Computed values

- defect complex V_O + 2 H near the heterointerface of an amorphous Al2O3 film on amorphous SiO2, 1.7 Å deep in a-SiO2, measured from interface 1: HSE06 (remark: one site in one model; a metastable level; this method missed its lab check) thermodynamic transition level ε(+1/0) relative to the valence band maximum of amorphous Al2O3 1.91 eV